First-principles data

HfNb₂N₃ (C2/m); DFT-PBE; density of states within about 0.4 eV of the Fermi level: 0.362 states/eV per atom
TaSiCSn (P3m1); WC; density of states within about 0.4 eV of the Fermi level: 0.674 states/eV per atom
ZrHf₅N₆ (P2/m), +1% biaxial strain in the (001) plane; DFT-PBE; density of states within about 0.4 eV of the Fermi level: 0.286 states/eV per atom
Mo₃Ti₃C₂N₄ (P-3m1); DFT-PBE; density of states within about 0.4 eV of the Fermi level: 0.458 states/eV per atom
PbLa₄Sb₂ (I-42d), +2.4% biaxial strain in the (001) plane; RPBE (remark: doubtful: the average over energy may be far from the value at the Fermi level itself, and can even change the other way); density of states within about 0.4 eV of the Fermi level: 0.820 states/eV per atom
Sc12MnCoTe4 (P-62m), at 4 GPa; DFT-PBE; density of states within about 0.4 eV of the Fermi level: 0.981 states/eV per atom
HfMoSi (Pnma), +4.5% shear strain between [010] and [001]; DFT-PBEsol; density of states within about 0.4 eV of the Fermi level: 0.433 states/eV per atom; energy relative to the unstrained cell: 13.44 meV/atom; shear stress: 5.923 GPa
Ga2SbB3As6 (P3m1); rev-vdW-DF2; density of states within about 0.4 eV of the Fermi level: 0.408 states/eV per atom
MoSi7C8 (R3m), +1% uniaxial strain along [0001]; DFT-PBEsol; density of states within about 0.4 eV of the Fermi level: 0.124 states/eV per atom; energy relative to the unstrained cell: 1.673 meV/atom; uniaxial stress, positive in tension: 5.027 GPa
In₄AuNi₇ (P2/m), +4.5% shear strain between [100] and [010]; r2SCAN+rVV10; density of states within about 0.4 eV of the Fermi level: 0.665 states/eV per atom
PbSiGe₂ (R3m); DFT-PBE; density of states within about 0.4 eV of the Fermi level: 0.167 states/eV per atom; energy relative to the P-4m2 order: 15.85 meV/atom
Co₂NiS₄ (Fd-3m), +0.75% biaxial strain in the (001) plane; DFT-PBEsol; density of states within about 0.4 eV of the Fermi level: 0.531 states/eV per atom; energy relative to the unstrained cell: 1.142 meV/atom; mean in-plane stress, positive in tension: 1.826 GPa